DFT (r2SCAN) run on CsKPd [Pnma] finished: G-modulus = 5 GPa, modulus of elasticity = 14 GPa
DFT (r2SCAN) run on Y3Si2 [P4/mbm] finished: G-modulus = 57 GPa, modulus of elasticity = 138 GPa
r²SCAN+U, with faces that a learned potential relaxed and DFT didn't run on Cu3O4 [P4/mnc] finished: 5 nm particle formation energy from slabs optimized with a machine learning potential rather than DFT = -0.496 eV per atom
vdW-DF-cx run on K2Sr8Te9 [R-3m] finished: D_calc = 4.55 g cm⁻³, E_hull (compound itself excluded from the hull) = 41 meV atom⁻¹
DFT (r2SCAN) run on CsGaH3 [P-1] finished: ε∞ (r2SCAN) = 3.15
DFT (r2SCAN) run on Sr5Cu6O8 [Im-3m] finished: bulk modulus B0 = 103 GPa
DFT (r2SCAN) run on Fe5Pt4Au [P4/nmm] finished: formation energy = -0.26 eV per atom
DFT (r2SCAN) run on CsInRu(CN)6 [F-43m] finished: formation energy = -0.08 eV per atom
DFT (r2SCAN) run on BaW28Al6Ge2B32 [Cmmm] finished: net magnetic moment μ = 0.00 Bohr magnetons per atom
hybrid DFT (HSE06) run on InSn2Te2Br [P2_1/m] finished: theoretical minimum direct band gap = 0.83 eV
r²SCAN, without spin-orbit coupling, over all directions run on Zn2Be2Se3S [Pmn2_1] finished: electron effective mass m* = 0.40 m0
DFT (r2SCAN) run on SrBe3O4 (20-23) surface [P-62c] finished: γ_surf = 1.31 J/m2
hybrid DFT (HSE06) run on GaAl3P4 [P63mc] finished: volume per atom = 20.5 Å3/atom
DFT (r2SCAN) run on Zr4W3Mo3Re2 (20-23) surface [P-6m2] finished: γ_surf = 3.06 J/m2
DFT (r2SCAN) run on cadmium aluminate (10-11) surface [R-3m] finished: γ_surf = 0.59 J/m2
DFT (PBEsol) run on AcTaO4 [Cmc21] finished: D_calc = 9.33 g cm⁻³, E_hull (compound itself excluded from the hull) = -78 meV atom⁻¹